harmonic transition-state theory on rev-vdW-DF2 predicts that N2H4* → 2 NH2* on acac-precovered Ir(211) (1.6 acac/nm²) (1.82 nm² cell, acac: acetylacetonate) (remark: this method missed its lab check on clean surfaces' barriers; the layer rearranges into a higher form than its reference, and a lower one may exist; the layer has a lower arrangement that the search missed; the search may have missed a lower arrangement of the layer) has a 200 °C forward rate constant, log10(k/s⁻¹) of 10.7, a 300 °C forward rate constant, log10(k/s⁻¹) of 11.2 and a 400 °C forward rate constant, log10(k/s⁻¹) of 11.5.